Relaxed structures from a DFT study of the Ga vacancy at the As core of the Frank partial of vacancy type in GaAs (F-43m)

They can include metastable forms and reference structures, such as a clean host or a free molecule. Learned potentials proposed many of the starting structures, and made any amorphous part.

The defect in the dipole's cell (As308Ga307, charge +1), relaxed in r2SCAN:
615
Lattice="21.3215 -21.2769 -1.8854 20.0624 21.2769 1.9412 0 0 16.0337" pbc="T T T"
Ga 10.256 -3.679 -0.07
Ga 23.96 -14.359 0.034
As 24.011 -11.891 0.045
Ga 26.347 -11.072 0.044
As 26.316 -8.609 0.038
As 19.389 -8.494 0.049
Ga 21.715 -7.758 0.047
Ga 28.559 -7.636 0.006
Ga 14.815 -7.379 0.045
Ga 7.86 -6.668 0.026
As 21.714 -5.311 0.041
As 28.531 -5.223 0.014
As 14.838 -4.937 0.042
Ga 24.019 -4.555 0.037
Ga 17.189 -4.326 0.044
As 7.892 -4.203 0.011
Ga 30.56 -3.873 0.033
Ga 3.346 -2.988 0.009
As 24.097 -2.118 0.029
Ga 29.536 -1.698 0.019
Ga 19.555 -1.167 0.045
Ga 26.361 -1.235 0.015
Ga 12.626 -0.756 0.018
As 3.473 -0.514 0.012
As 37.714 -0.331 0.039
As 19.105 -18.331 0.079
Ga 21.493 -17.579 0.076
As 21.594 -15.117 0.053
Ga 16.952 -14.095 0.063
As 17.013 -11.628 0.057
Ga 19.363 -10.946 0.053
Ga 12.438 -10.41 0.064
As 12.451 -7.954 0.071
As 33.108 -7.308 0.08
Ga 35.323 -6.179 0.073
As 35.297 -3.678 0.061
Ga 37.657 -2.819 0.055
As 17.235 -1.901 0.053
As 12.667 1.598 0.697
As 10.634 6.976 0.957
Ga 27.482 -14.399 1.914
As 11.511 4.868 1.936
As 21.042 17.559 1.948
As 25.113 -15.163 2.047
As 27.531 -11.838 2.043
Ga 22.844 -11.055 2.047
As 22.859 -8.594 2.049
Ga 25.172 -7.782 2.043
As 8.963 -7.579 2.04
Ga 11.311 -6.977 2.045
As 25.163 -5.329 2.04
As 11.318 -4.489 2.04
Ga 20.616 -4.455 2.049
Ga 27.422 -4.402 2.025
As 4.49 -3.859 2.02
Ga 6.873 -3.21 2.026
As 20.682 -2.016 2.042
As 27.727 -1.967 2.024
Ga 22.995 -1.257 2.04
Ga 16.068 -1.059 2.03
As 7.123 -0.715 2.02
As 34.066 -0.281 2.037
Ga 4.759 0.258 1.998
Ga 38.952 0.469 2.042
Ga 31.867 1.001 2.021
As 22.977 1.173 2.029
As 16.216 1.34 2.022
Ga 25.29 1.942 2.023
Ga 18.5 2.114 2.022
As 4.905 2.731 1.974
As 32.153 3.481 2.011
Ga 7.251 3.577 1.974
Ga 34.539 4.038 2.013
As 25.292 4.35 2.009
As 18.496 4.543 1.989
Ga 27.639 4.92 2.007
Ga 13.961 5.316 2.019
Ga 20.8 5.308 1.996
As 7.53 6.018 1.969
As 34.656 6.523 2
As 27.724 7.353 1.993
As 14.203 7.707 1.985
As 20.838 7.745 1.978
Ga 30.105 7.857 1.996
Ga 23.158 8.471 1.984
Ga 16.42 8.634 1.983
As 30.131 10.313 1.987
As 23.192 10.913 1.975
As 16.354 11.07 1.968
Ga 11.812 11.543 2.008
Ga 25.532 11.586 1.978
Ga 18.651 11.888 1.965
As 25.56 14.031 1.965
As 18.656 14.34 1.958
Ga 20.991 15.104 1.96
As 22.668 -18.411 2.088
Ga 17.939 -17.48 2.083
As 18.071 -15.002 2.067
Ga 20.435 -14.274 2.061
As 20.5 -11.81 2.057
As 13.558 -11.336 2.058
Ga 15.911 -10.71 2.062
Ga 29.652 -10.497 2.118
As 15.93 -8.255 2.059
As 29.745 -8.062 2.071
Ga 18.28 -7.619 2.055
Ga 31.892 -6.703 2.083
As 18.297 -5.178 2.051
As 31.878 -4.207 2.063
Ga 13.718 -4.098 2.054
Ga 34.059 -2.893 2.059
As 13.678 -1.683 2.051
As 9.759 10.144 2.145
As 12.612 1.699 3.201
As 10.542 8.03 3.171
Ga 12.923 8.506 3.843
Ga 14.98 2.169 3.928
As 17.52 17.633 3.949
As 19.967 20.883 3.934
Ga 26.31 -11.065 4.034
Ga 12.445 -10.396 4.047
As 12.455 -7.938 4.027
Ga 7.867 -6.652 4.047
As 7.902 -4.179 4.048
Ga 3.346 -2.978 4.021
As 17.224 -1.884 4.027
Ga 29.528 -1.682 4.018
Ga 19.546 -1.159 4.03
Ga 26.373 -1.245 4.05
Ga 12.627 -0.649 4.044
As 3.478 -0.5 3.993
As 37.71 -0.334 4.046
Ga 1.151 0.396 3.984
As 30.529 0.509 4.033
Ga 35.36 0.534 4.033
As 26.391 1.138 4.041
Ga 21.841 2.018 4.028
As 8.491 2.631 3.955
As 35.618 3.061 4.023
Ga 10.868 3.458 3.99
Ga 3.733 3.639 3.959
As 28.728 4.117 4.034
As 21.893 4.452 4.009
Ga 31.118 4.479 4.029
As 15.12 4.552 3.993
Ga 24.208 5.184 4.027
Ga 17.402 5.374 3.995
As 31.214 6.935 4.007
Ga 33.58 7.481 4.009
As 24.269 7.614 3.991
As 17.477 7.801 3.996
Ga 26.611 8.266 3.977
Ga 19.769 8.597 4.003
As 26.648 10.699 3.977
As 13.027 10.899 3.986
As 19.77 11.043 3.978
Ga 29.023 11.238 3.988
Ga 22.093 11.794 3.98
Ga 15.248 11.885 3.983
As 22.126 14.247 3.968
As 15.196 14.337 3.964
Ga 24.476 14.95 3.973
Ga 17.509 15.175 3.964
Ga 19.884 18.412 3.95
As 19.105 -18.334 4.092
Ga 21.491 -17.579 4.092
As 21.584 -15.117 4.073
Ga 23.94 -14.35 4.053
Ga 16.956 -14.099 4.073
As 23.988 -11.885 4.059
As 17.019 -11.632 4.064
Ga 19.37 -10.948 4.065
As 26.298 -8.598 4.057
As 19.396 -8.494 4.06
Ga 21.725 -7.762 4.059
Ga 28.501 -7.548 4.079
Ga 14.816 -7.359 4.067
As 33.086 -7.376 4.078
Ga 35.298 -6.207 4.075
As 21.723 -5.313 4.054
As 28.495 -5.158 4.066
As 14.833 -4.912 4.073
Ga 24.031 -4.561 4.055
Ga 17.186 -4.309 4.05
Ga 30.548 -3.852 4.074
As 35.286 -3.694 4.06
Ga 10.265 -3.641 4.14
Ga 37.647 -2.825 4.064
As 24.105 -2.123 4.051
Ga 8.238 0.117 4.106
As 19.53 1.274 4.055
As 10.328 -1.207 4.771
Ga 28.603 1.829 4.795
Ga 9.431 7.617 5.632
As 7.351 6.186 5.843
As 13.926 7.59 5.873
Ga 16.223 8.547 5.944
As 9.591 10.087 5.932
Ga 27.496 -14.307 6.014
As 8.982 -7.583 6.046
As 11.404 -4.656 6.05
As 4.471 -3.861 6.027
Ga 6.831 -3.171 6.038
As 20.647 -2.02 6.047
Ga 22.966 -1.267 6.049
Ga 16.171 -1.003 6.04
As 6.913 -0.636 6.042
As 34.126 -0.316 6.047
Ga 4.657 0.341 6.002
Ga 31.926 0.877 6.036
As 22.925 1.163 6.033
Ga 25.211 1.901 6.033
Ga 18.345 2.13 6.033
As 4.947 2.826 5.963
As 32.152 3.415 6.022
Ga 7.368 3.625 5.954
Ga 34.527 4.028 6.027
As 25.325 4.332 6.018
As 18.481 4.552 6.019
Ga 13.855 5.143 5.976
Ga 27.659 5.056 6.016
Ga 20.793 5.295 6.015
As 34.658 6.515 6.016
As 27.708 7.452 6.004
As 20.871 7.736 6
Ga 30.107 7.877 6.005
Ga 23.182 8.477 6.001
As 30.141 10.33 5.996
As 23.202 10.918 5.986
As 16.325 11.01 5.982
Ga 11.736 11.43 5.955
Ga 25.545 11.576 5.989
Ga 18.63 11.856 5.986
As 25.571 14.029 5.98
As 18.644 14.318 5.969
Ga 20.982 15.096 5.97
As 21.041 17.556 5.956
As 22.692 -18.404 6.096
Ga 17.939 -17.48 6.094
As 25.144 -15.15 6.054
As 18.073 -15.001 6.083
Ga 20.438 -14.273 6.082
As 20.505 -11.81 6.074
As 27.505 -11.799 6.055
As 13.55 -11.314 6.064
Ga 22.849 -11.053 6.074
Ga 15.911 -10.72 6.067
Ga 29.688 -10.583 6.065
As 22.862 -8.593 6.071
As 15.932 -8.27 6.06
As 29.775 -8.126 6.058
Ga 25.177 -7.789 6.077
Ga 18.279 -7.617 6.063
Ga 11.364 -7.09 6.055
Ga 31.897 -6.727 6.08
As 25.166 -5.334 6.07
As 18.29 -5.176 6.056
Ga 20.61 -4.458 6.056
Ga 27.422 -4.398 6.097
As 31.887 -4.224 6.077
Ga 13.722 -3.953 6.054
Ga 34.074 -2.918 6.068
As 27.743 -1.966 6.077
As 13.808 -1.48 6.059
Ga 38.956 0.464 6.053
As 15.992 1.401 6.054
As 12.04 3.512 6.13
As 10.365 -1.179 7.303
Ga 28.603 1.822 7.268
As 10.68 6.906 7.606
Ga 8.317 0.206 7.915
Ga 12.805 8.249 7.899
As 12.895 10.707 7.948
As 19.987 20.883 7.945
Ga 14.814 -7.363 8.049
Ga 7.871 -6.651 8.041
As 14.831 -4.917 8.035
As 7.913 -4.178 8.02
Ga 10.27 -3.616 7.95
Ga 3.353 -2.96 8.029
As 3.493 -0.474 8.032
Ga 1.158 0.401 8.018
As 30.525 0.495 8.035
As 26.389 1.141 8.031
As 19.531 1.276 8.013
Ga 21.84 2.019 8.033
As 8.572 2.822 7.972
As 35.619 3.053 8.032
Ga 3.769 3.65 7.974
As 28.729 4.118 8.001
Ga 10.675 4.383 7.958
As 21.892 4.453 8.024
Ga 31.12 4.478 8.009
As 15.078 4.554 8.017
Ga 24.206 5.185 8.004
Ga 17.364 5.37 8.026
As 31.215 6.936 8.007
Ga 33.577 7.496 8.013
As 24.267 7.615 8.013
As 17.42 7.8 7.951
Ga 26.61 8.265 8.028
Ga 19.728 8.59 7.976
As 26.648 10.697 8.004
As 19.768 11.036 7.988
Ga 29.02 11.237 7.999
Ga 15.134 11.79 7.965
Ga 22.091 11.79 7.989
As 22.122 14.244 7.976
As 15.153 14.272 7.963
Ga 24.47 14.948 7.978
Ga 17.476 15.143 7.967
As 17.507 17.613 7.955
Ga 19.879 18.407 7.958
As 19.113 -18.334 8.098
Ga 21.504 -17.576 8.098
As 21.612 -15.114 8.085
Ga 23.982 -14.348 8.082
Ga 16.955 -14.094 8.084
As 24.011 -11.885 8.085
As 17.02 -11.628 8.075
Ga 26.34 -11.068 8.097
Ga 19.371 -10.945 8.077
Ga 12.44 -10.404 8.077
As 26.327 -8.609 8.086
As 19.394 -8.492 8.069
As 12.453 -7.946 8.083
Ga 21.723 -7.761 8.075
Ga 28.582 -7.658 8.125
As 33.078 -7.431 8.073
Ga 35.282 -6.238 8.08
As 21.717 -5.312 8.064
As 28.54 -5.24 8.095
Ga 24.024 -4.562 8.073
Ga 17.182 -4.305 8.056
Ga 30.564 -3.882 8.101
As 35.283 -3.717 8.074
Ga 37.642 -2.838 8.072
As 24.094 -2.124 8.055
As 17.215 -1.879 8.065
Ga 29.537 -1.707 8.063
Ga 19.538 -1.158 8.057
Ga 26.358 -1.242 8.055
Ga 12.671 -0.564 8.076
As 37.707 -0.344 8.058
Ga 35.358 0.525 8.06
Ga 14.903 2.152 8.171
As 12.544 1.772 8.878
Ga 9.433 7.588 9.596
As 7.368 6.168 9.909
As 14.079 7.689 9.907
As 9.559 10.025 9.934
Ga 11.701 11.362 9.94
As 11.322 -4.485 10.049
As 4.502 -3.848 10.029
Ga 6.888 -3.185 10.021
As 13.683 -1.691 10.049
As 7.164 -0.671 9.992
Ga 4.806 0.306 10.009
Ga 31.868 0.992 10.042
As 22.972 1.176 10.037
Ga 25.284 1.948 10.038
Ga 18.498 2.12 10.042
As 4.968 2.806 9.993
As 32.154 3.475 10.028
Ga 7.366 3.596 9.969
Ga 34.539 4.036 10.031
As 25.291 4.355 10.025
As 18.482 4.55 10.035
Ga 27.64 4.919 10.025
Ga 13.986 5.294 10.042
Ga 20.788 5.311 10.026
As 34.659 6.522 10.018
As 27.728 7.352 10.012
As 20.815 7.749 10.004
Ga 30.108 7.857 10.013
Ga 23.142 8.475 10.007
Ga 16.328 8.611 9.958
As 30.136 10.314 10.002
As 23.195 10.917 9.996
As 16.316 11.049 9.974
Ga 25.537 11.593 9.998
Ga 18.624 11.878 9.982
As 25.57 14.041 9.983
As 18.645 14.332 9.973
Ga 20.986 15.106 9.977
As 21.047 17.565 9.966
As 22.692 -18.41 10.104
Ga 17.939 -17.481 10.097
As 25.175 -15.17 10.091
As 18.077 -15.002 10.086
Ga 20.444 -14.275 10.088
Ga 27.544 -14.343 10.076
As 20.509 -11.811 10.084
As 27.552 -11.847 10.111
As 13.558 -11.336 10.071
Ga 22.856 -11.057 10.093
Ga 15.909 -10.708 10.073
As 22.868 -8.597 10.081
As 15.926 -8.253 10.064
As 29.84 -8.293 10.129
Ga 25.189 -7.799 10.095
As 8.966 -7.58 10.05
Ga 18.275 -7.615 10.068
Ga 11.313 -6.972 10.056
Ga 31.918 -6.815 10.109
As 25.169 -5.344 10.079
As 18.289 -5.174 10.059
Ga 20.607 -4.452 10.062
Ga 27.437 -4.437 10.098
As 31.907 -4.294 10.089
Ga 13.724 -4.096 10.054
Ga 34.06 -2.93 10.077
As 20.669 -2.012 10.051
As 27.718 -1.992 10.073
Ga 22.98 -1.253 10.054
Ga 16.061 -1.042 10.063
As 34.063 -0.301 10.054
Ga 38.95 0.463 10.058
As 16.22 1.359 10.05
Ga 29.828 -10.808 10.197
As 11.565 4.779 10.322
As 12.714 1.553 11.413
As 10.865 6.899 11.429
Ga 12.891 8.314 11.905
As 19.966 20.88 11.948
As 12.454 -7.946 12.036
As 7.895 -4.194 12.045
Ga 3.349 -2.976 12.024
As 17.229 -1.892 12.042
Ga 29.533 -1.713 12.032
Ga 19.548 -1.161 12.047
As 3.489 -0.495 11.983
Ga 1.158 0.395 11.993
As 30.529 0.486 12.049
Ga 35.357 0.525 12.046
Ga 21.852 2.019 12.041
Ga 15.029 2.171 11.991
As 8.54 2.57 11.986
As 35.619 3.055 12.037
Ga 3.769 3.631 11.998
As 28.73 4.108 12.047
As 21.898 4.453 12.026
Ga 31.119 4.476 12.043
Ga 24.211 5.188 12.042
Ga 17.368 5.379 12.043
As 31.214 6.933 12.023
Ga 33.579 7.48 12.023
As 24.267 7.616 12.004
As 17.378 7.811 12.015
Ga 26.61 8.266 11.991
Ga 19.699 8.592 12.014
As 12.892 10.744 11.958
As 26.651 10.699 11.992
As 19.749 11.039 11.993
Ga 29.025 11.237 12.002
Ga 15.135 11.799 11.975
Ga 22.08 11.791 11.995
As 22.124 14.248 11.982
As 15.154 14.271 11.97
Ga 24.478 14.956 11.986
Ga 17.474 15.142 11.975
As 17.506 17.608 11.963
Ga 19.874 18.403 11.964
As 19.108 -18.334 12.102
Ga 21.496 -17.582 12.104
As 21.607 -15.12 12.091
Ga 23.979 -14.364 12.098
Ga 16.951 -14.098 12.085
As 24.02 -11.897 12.098
As 17.013 -11.63 12.078
Ga 26.362 -11.102 12.125
Ga 19.363 -10.947 12.081
Ga 12.444 -10.401 12.059
As 26.338 -8.633 12.1
As 19.388 -8.494 12.073
Ga 21.715 -7.76 12.075
Ga 28.603 -7.698 12.131
As 33.107 -7.503 12.1
Ga 14.816 -7.372 12.076
Ga 7.861 -6.664 12.054
Ga 35.287 -6.255 12.095
As 21.711 -5.312 12.067
As 28.553 -5.272 12.099
As 14.836 -4.932 12.073
Ga 24.015 -4.557 12.07
Ga 17.185 -4.317 12.065
Ga 30.561 -3.887 12.08
As 35.288 -3.728 12.076
Ga 37.644 -2.84 12.079
As 24.088 -2.12 12.062
Ga 26.352 -1.241 12.06
Ga 12.656 -0.775 12.097
As 37.707 -0.344 12.06
Ga 8.235 0.069 12.114
As 26.386 1.141 12.051
As 19.547 1.271 12.064
Ga 10.973 3.2 12.106
As 15.071 4.567 12.075
Ga 10.261 -3.678 12.154
As 10.326 -1.258 12.793
Ga 28.605 1.816 12.803
Ga 9.809 6.572 13.652
As 4.456 -3.882 14.036
Ga 6.818 -3.222 14.042
As 6.887 -0.708 14.03
Ga 4.638 0.291 14.02
Ga 31.928 0.874 14.047
As 22.929 1.165 14.048
Ga 25.212 1.906 14.044
As 4.948 2.761 14.002
As 32.152 3.413 14.035
Ga 7.381 3.47 14.001
Ga 34.525 4.027 14.039
As 25.33 4.335 14.03
As 18.491 4.55 14.036
Ga 27.664 5.053 14.028
Ga 13.824 5.275 14.046
Ga 20.8 5.298 14.03
As 7.41 5.987 13.959
As 34.655 6.514 14.029
As 27.709 7.449 14.016
As 20.851 7.737 13.997
Ga 30.106 7.876 14.019
Ga 23.167 8.476 14.006
Ga 16.189 8.581 14.019
As 9.819 9.532 13.977
As 30.139 10.328 14.01
As 23.195 10.915 13.997
As 16.285 11.03 13.993
Ga 11.706 11.25 14.013
Ga 25.54 11.57 14.001
Ga 18.603 11.861 13.993
As 25.565 14.021 13.991
As 18.635 14.32 13.981
Ga 20.977 15.095 13.982
As 21.041 17.555 13.967
As 22.679 -18.417 14.108
Ga 17.937 -17.48 14.105
As 25.186 -15.187 14.083
As 18.068 -15 14.091
Ga 20.432 -14.275 14.087
As 27.585 -11.926 14.116
As 20.5 -11.811 14.085
As 13.545 -11.316 14.079
Ga 22.844 -11.054 14.086
Ga 29.89 -10.953 14.061
Ga 15.906 -10.722 14.083
As 22.857 -8.593 14.078
As 29.88 -8.375 14.117
As 15.926 -8.273 14.077
Ga 25.172 -7.785 14.076
As 8.974 -7.591 14.06
Ga 18.273 -7.623 14.077
Ga 11.36 -7.118 14.069
Ga 31.912 -6.794 14.076
As 25.163 -5.33 14.069
As 18.287 -5.184 14.07
As 11.406 -4.692 14.063
Ga 20.604 -4.46 14.07
Ga 27.423 -4.401 14.061
As 31.904 -4.27 14.074
Ga 13.737 -4.029 14.076
Ga 34.077 -2.934 14.075
As 20.648 -2.022 14.062
As 27.736 -1.968 14.052
As 13.84 -1.577 14.083
Ga 22.963 -1.263 14.062
Ga 16.191 -1.035 14.067
As 34.125 -0.324 14.06
Ga 38.959 0.464 14.061
As 16.059 1.375 14.066
Ga 18.397 2.125 14.052
As 11.416 4.572 14.132
As 13.872 7.682 14.053
Ga 27.6 -14.456 14.192
As 10.312 -1.259 15.317
Ga 28.605 1.825 15.277
Ga 8.22 0.072 15.954
Ga 1.15 0.39 16.031
As 30.527 0.5 16.046
As 26.39 1.146 16.039
As 19.55 1.265 16.039
As 35.618 3.056 16.044
Ga 3.752 3.619 16.001
As 28.729 4.119 16.016
As 21.905 4.45 16.034
Ga 31.12 4.479 16.023
As 15.058 4.574 16.025
Ga 24.216 5.184 16.018
Ga 17.364 5.377 16.025
As 31.213 6.937 16.022
Ga 33.574 7.495 16.027
As 24.266 7.613 16.017
As 17.437 7.808 15.978
Ga 26.609 8.261 16.037
Ga 19.741 8.59 15.99
As 12.911 10.723 16.049
As 26.643 10.692 16.018
As 19.76 11.036 15.992
Ga 29.015 11.231 16.013
Ga 15.14 11.801 16.006
Ga 22.084 11.784 15.998
As 22.113 14.236 15.989
As 15.163 14.281 15.992
Ga 24.46 14.932 15.988
Ga 17.482 15.148 15.986
As 17.511 17.616 15.972
Ga 19.882 18.405 15.971
As 19.989 20.88 15.953
Ga 35.36 0.528 16.07
Ga 21.855 2.016 16.054
Ga 15.015 2.183 16.134
As 8.501 2.567 16.054
Ga 10.913 3.298 16.16
Ga 12.753 8.266 16.187
